Q: What does transition-state theory on HSE06-D3(BJ)//r2SCAN+rVV10 give for the reaction Cl* + SiH3Cl → H* + SiH2Cl2 on Si(100) (2×1) reconstructed surface with every dimer atom capped by one Cl (1.18 nm² surface unit cell, gas-phase pressure of 10 Pa) (remark: not checked against measurements)?
A: The log10(k_des/s⁻¹) of the gaseous product at 250 °C is 13.0.

Task: estimate the transition-state theory on HSE06-D3(BJ)//r2SCAN+rVV10 result for the reaction Si-H* + BuSH → Si-SBu* + H2 (BuSH = butanethiol) on α-cristobalite SiO2(101) surface with 4.9 Si-H groups per nm² (1.63 nm² surface unit cell, gas-phase pressure of 10 Pa) (remark: not checked against measurements).
Answer: log10(k_des/s⁻¹) of the gaseous product at 250 °C 11.1

Q: What does transition-state theory on r2SCAN+rVV10 give for the reaction C3H7Cl2OSi* + H* → C3H8Cl2OSi at a full inhibitor layer of trichloro(propyl)silane (bound by Si(nPr)Cl3 + H* → SiC3H7Cl2* + HCl; 2.7 per nm²) on a-Al2O3 with a surface OH coverage of 7.2 per nm² (in-plane cell area 1.11 nm²) (remark: this method missed its lab check on layers' densities and losses; one patch of a glass that a learned potential made; the slab has a lower form)?
A: The log10(k_des/s⁻¹) of the gaseous product at 250 °C is 9.3.

Task: estimate the transition-state theory on rev-vdW-DF2//r2SCAN+rVV10 result for the reaction N-H* + MoCl5 → N-MoCl4* + HCl at a full inhibitor layer of butylamine (bound by BuNH2 → C4H11N*; 1.7 per nm²) on amorphous Si3N4 with surface densities of 4.3 NH2 and 4.3 NH per nm² (1.16 nm² surface unit cell, gas-phase pressure of 10 Pa) (remark: not checked against measurements; its edge-sharing tetrahedra may be unusually reactive; its electronic state is in doubt; one patch of a glass that a learned potential made; the separated products may be too high; the slab has a lower form; with estimated vibrations).
Answer: log10(k_des/s⁻¹) of the gaseous product at 400 °C 12.4

Task: estimate the transition-state theory on optB88-vdW//r2SCAN+rVV10 result for the reaction Mo(CO)6 → Mo(CO)5* + CO on a-TiO2 with a surface OH coverage of 4.1 per nm² (1.46 nm² surface unit cell, gas-phase pressure of 10 Pa) (remark: not checked against measurements; one patch of a glass that a learned potential made).
Answer: log10(k_des/s⁻¹) of the gaseous product at 250 °C 12.9

Task: estimate the transition-state theory on HSE06-D3(BJ)//r2SCAN+rVV10 result for the reaction N-H* + Ge2H6 → N-GeH3* + GeH4 on amorphous Si2N2O (1.7 NH2/nm², 3.4 OH/nm², 3.4 NH/nm²) (1.18 nm² surface unit cell, gas-phase pressure of 10 Pa) (remark: not checked against measurements; its edge-sharing tetrahedra may be unusually reactive; one patch of a glass that a learned potential made; the slab has a lower form; with estimated vibrations).
Answer: log10(k_des/s⁻¹) of the gaseous product at 250 °C 12.5

Task: estimate the transition-state theory on r2SCAN+rVV10 result for the reaction C6H13* → C6H12 + H* at a full inhibitor layer of hexanethiol (bound by HexSH → C6H13* + S* + ½ H2; 2.6 per nm²) on clean Mo(110) surface (in-plane cell area 1.54 nm²) (remark: this method missed its lab check on layers' densities and losses).
Answer: log10(k_des/s⁻¹) of the gaseous product at 250 °C 6.7

Task: estimate the transition-state theory on HSE06-D3(BJ)//r2SCAN+rVV10 result for the reaction Si-H* + BuSH → Si-SBu* + H2 (BuSH = butanethiol) on 4H-SiC(0001), with one H on each top Si atom (0.98 nm² cell, gas at 10 Pa) (remark: not checked against measurements; on the hexagonally stacked one of this polytype's two terraces).
Answer: log10(k_des/s⁻¹) of the gaseous product at 250 °C 11.7

Q: What does transition-state theory on HSE06-D3(BJ)//r2SCAN+rVV10 give for the reaction O-H* + MoO2Br2 → O-MoO2Br* + HBr on a-HfO2 with a surface OH coverage of 6.7 per nm² (1.19 nm² surface unit cell, gas-phase pressure of 10 Pa) (remark: not checked against measurements; one patch of a glass that a learned potential made; with estimated vibrations)?
A: The log10(k_des/s⁻¹) of the gaseous product at 250 °C is 12.9.

Task: estimate the transition-state theory on optB88-vdW//r2SCAN+rVV10 result for the reaction Ge-H* + SiH3Me → Ge-SiH2Me* + H2 (SiH3Me = methylsilane) on Ge(100)-(2×1), with one H on each dimer atom (1.28 nm² cell, gas at 10 Pa) (remark: not checked against measurements; other bonds change too).
Answer: log10(k_des/s⁻¹) of the gaseous product at 250 °C 12.6

Q: What does transition-state theory on r2SCAN+rVV10 give for the reaction C5H14NSi* + NH3 → SiMe3(NMe2) + NH2* at a full inhibitor layer of (dimethylamino)trimethylsilane (bound by SiMe3(NMe2) → SiC5H14N* + ½ H2; 1.9 per nm²) on clean Ru(0001) surface (1.57 nm² surface unit cell, gas-phase pressure of 10 Pa) (remark: this method missed its lab check on layers' densities and losses)?
A: The log10(k_des/s⁻¹) of the gaseous product at 250 °C is 9.6 and the log10 of the reaction probability per surface collision at 250 °C is -9.5.

Q: What does transition-state theory on r2SCAN+rVV10 give for the reaction Ru(tmm)(CO)3 → Ru(tmm)(CO)2* + CO (Ru(tmm)(CO)3 = tricarbonyl(trimethylenemethane)ruthenium) at a full inhibitor layer of bis(dimethylamino)dimethylsilane (bound by SiMe2(NMe2)2 + H* → SiC4H12N* + C2H7N; 1.4 per nm²) on native copper oxide modeled as Cu2O(100) with 5.6 bridging OH nm⁻² (1.43 nm² surface unit cell, gas-phase pressure of 10 Pa) (remark: not checked against measurements; with estimated vibrations)?
A: The log10(k_des/s⁻¹) of the gaseous product at 250 °C is 13.0 and the log10 of the reaction probability per surface collision at 250 °C is -14.9.

Q: What does transition-state theory on r2SCAN+rVV10 give for the reaction C2H5O* → C2H4O + H* at a full inhibitor layer of ethanol (bound by EtOH → C2H5O* + ½ H2; 4.7 per nm²) on clean Cu(111) surface (in-plane cell area 1.48 nm²) (remark: this method missed its lab check on layers' densities and losses)?
A: The log10(k_des/s⁻¹) of the gaseous product at 250 °C is 12.5.

Q: What does transition-state theory on optB88-vdW//r2SCAN+rVV10 give for the reaction O-[C6H11]* + HfCl4 → O-HfCl3* + [C6H11]Cl at a full inhibitor layer of 3-hexyne (bound by hexyne + H* → C6H11*; 2.7 per nm²) on amorphous MoO3 with an OH density of 4.1 nm⁻², as a model of native Mo oxide (1.46 nm² surface unit cell, gas-phase pressure of 10 Pa) (remark: not checked against measurements; one patch of a glass that a learned potential made; other bonds change too; with estimated vibrations)?
A: The log10(k_des/s⁻¹) of the gaseous product at 250 °C is 12.6.